Calculations on the reaction O-[C3H9Si]* + ZnEt2 → O-ZnEt* + [C3H9Si]Et (ZnEt2 = diethylzinc) at a full inhibitor layer of (dimethylamino)trimethylsilane (bound by SiMe3(NMe2) + H* → SiC3H9* + C2H7N; 2.8 per nm²), less one molecule per cell, on amorphous SiO2 with 4.1 OH per nm² (1.45 nm² cell) with r2SCAN+rVV10 (remark: one patch of a glass that a learned potential made; the slab has a lower form) yield a reacting Si-C distance at the transition state of 2.26 Å, a reacting Zn-O distance at the transition state of 1.98 Å, a reacting Si-O distance at the transition state of 1.92 Å and a reacting Zn-C distance at the transition state of 2.17 Å.